First-principles data

## SrMoF₆ [I4/m], [110] axis strained uniaxially by -1%
DFT (r2SCAN) results
remark: doubtful: two programs disagree under PBEsol
shortest Sr–X distance (X in the first shell): 2.375 angstrom
⟨ε⊥⟩: -0.289 %

## Sr2AgAuO4 [C2/m]
hybrid DFT (HSE06) results
shortest Sr–X distance (X in the first shell): 2.546 angstrom
longest Sr–X distance (X = first-shell neighbor): 2.593 angstrom